First-principles data

compound & space group & system & observed & theory & remark & result \\
\hline
Cd2OS & Cmc21 & (110) surface, 7.0 Å film & - & MS-B86bl & doubtful: the cells may differ in a second way, such as a distortion that only some of them made, so their differences needn't come from the stated change & ionization potential 5.8 eV \\
BaRh2P2 & I4/mmm, tetragonal & neutral Ba vacancy, 25-atom host supercell & - & optB86b-vdW & - & density of states within about 0.4 eV of the Fermi level 0.625 states/eV per atom \\
NbRh5 & Cmmm, orthorhombic & (100)-oriented surface, 3.8 Å slab & - & HISS & doubtful: it includes the strain energy of another functional's geometry & surface energy 2.9 J/m² \\
CrPdP & P-62m & - & - & PBEsol & - & net magnetic moment 1.0 μB per atom \\
Sc6CN2 & C2/m & (100) surface, 20.6 Å film & - & PET-OMAD-S (machine-learned potential) & - & surface energy 1.1 J/m² \\
hcp Sn & P63/mmc & (10-10) surface, 11.7 Å film & bulk Sn (α, Fd-3m): band gap = 0.0 eV (300 K) & HSE06 & - & calculated band gap 0.0 eV \\
K2TiWN4 & I-4, tetragonal & neutral K vacancy (site 1 of 2), vs. pure elements, 40 atoms/cell & - & TM & doubtful: it includes the strain energy of another functional's geometry & formation energy 3.0 eV \\
Ba4Mo2S5O3 & C2/m, monoclinic & - & - & HSE06 & doubtful: it includes the strain energy of another functional's geometry & formation energy -1.8 eV per atom \\
Sr2CuP2O8 & C2/m, monoclinic & substitutional As on the P site, substituted fraction x = 1/4 & - & HSE06 & not the ground state & calculated gap between filled and empty levels 3.677 eV; net spin moment of the cell 2 μB; largest spin moment on one atom 0.768 μB \\
ZnTa2O6 & Imm2 & - & ZnTa2O6 (Pbcn): band gap = 4.36 eV & r2SCAN & - & calculated band gap 3.4 eV \\
NbPtPd4 & Cmmm, orthorhombic & (100)-oriented surface, 7.8 Å slab & - & rev-vdW-DF2 & - & density of states within about 0.2 eV of the Fermi level 0.720 states/eV per atom \\
Ta5WCN5 & Pm, monoclinic & substitutional S on the N site (site 1 of 5), substituted fraction x = 1/10 & - & r2SCAN & - & lattice constant a 5.284 Å; lattice constant b 2.930 Å; lattice constant c 9.169 Å; mean distance from the doped site to its 5 nearest neighbours 2.345 Å; change in volume per atom 4.055 % \\
MnAgZn & P4/nmm, tetragonal & (110)-oriented surface, 3.9 Å slab & - & HSE06 & - & work function 4.5 eV \\
Ti4Fe & I4/m, tetragonal & (100)-oriented surface, 3.5 Å slab & - & HSE06 & - & work function 3.2 eV \\
CuB2C8N8 & - & neutral C vacancy (site 1 of 3) in a sheet, vs. pure elements, 19 atoms/cell & - & HSE06 & - & formation energy 2.2 eV \\
LaRhNiSi2 & I-4m2 & (100) surface, 4.1 Å film & - & PBEsol & - & density of states within about 0.2 eV of the Fermi level 0.841 states/eV per atom \\
PdAuAgCu & P4mm, tetragonal & substitutional Zn on the Au site, substituted fraction x = 1/8 & - & PBEsol & - & density of states within about 0.4 eV of the Fermi level 0.337 states/eV per atom \\
2H-CuAlO2 & P63/mmc & Pb substituting for Al, 25% Pb & - & HSE06 & - & calculated widest gap near the Fermi level 0.708 eV; calculated gap between filled and empty levels 0.000 eV \\
Sc3Pt7Si4 & P-1, triclinic & neutral Si on the Pt site (next to 4 Si), 28-atom host supercell & - & HSE06 & - & density of states within about 0.4 eV of the Fermi level 0.308 states/eV per atom \\
Ir2CoZn & - & (110)-cut slab, thickness: approx. 8 Å & - & PBEsol & - & density of states within about 0.2 eV of the Fermi level 1.180 states/eV per atom; spin polarisation near the Fermi level -30.85 %; largest spin moment on one atom 1.531 μB \\
MoPt5Cu4 & P4/mmm, tetragonal & - & - & r2SCAN & - & lattice constant a 2.762 Å; lattice constant c 18.08 Å; density 15.95 g/cm³; mean distance to the nearest neighbour 2.648 Å; shortest distance between two atoms 2.617 Å \\
Mg14MnBi & P-6m2, hexagonal & substitutional Ca on the Mg site (next to 2 Bi and 10 Mg), substituted fraction x = 1/42 & - & r2SCAN & - & density of states within about 0.4 eV of the Fermi level 0.436 states/eV per atom; spin polarisation near the Fermi level -15.42 %; net spin moment of the cell 12.58 μB; largest spin moment on one atom 4.400 μB \\
Ag2NiGaF8 & Cmmm, orthorhombic & substitutional Pd on the Ag site, substituted fraction x = 1/4 & - & LDA & - & density of states within about 0.4 eV of the Fermi level 0.537 states/eV per atom; spin polarisation near the Fermi level -19.74 %; net spin moment of the cell 1.965 μB; largest spin moment on one atom 1.577 μB \\
Au14ZnIn & P4/mmm & neutral In interstitial, 32-atom cell & - & r2SCAN+SOC & - & density of states within about 0.4 eV of the Fermi level 0.288 states/eV per atom \\